When CsLiHfF6 (space group P312, No. 149) is calculated with r2SCAN meta-GGA, the heat of formation is -3.68 eV per atom.
When 2H-MoS2 (space group P63/mmc, No. 194) is calculated with r²SCAN+D4, the heat of formation is -0.99 eV per atom. In experiments on it, the formation enthalpy is -65.8 kcal/mol, or -0.951 eV/atom (298 K).
When Mn2TlAsSe (space group I4mm, No. 107) is calculated with r2SCAN meta-GGA, the heat of formation is -0.57 eV per atom.
We ran r2SCAN meta-GGA on Li2CuTaO4 (space group C2/m) and found that its heat of formation is -2.35 eV per atom.
When PrPaB4C4 (space group P4/m, No. 83) is calculated with r2SCAN meta-GGA, the heat of formation is -0.42 eV per atom.
When Rb2TaO3(OH) (space group P1, No. 1) is calculated with r2SCAN meta-GGA, the heat of formation is -2.30 eV per atom.
We ran r2SCAN meta-GGA on Na4AuPb (space group Fmmm) and found that its heat of formation is -0.27 eV per atom.
When Li2CaZrS4 (space group C2) is calculated with r2SCAN meta-GGA, the heat of formation is -1.87 eV per atom.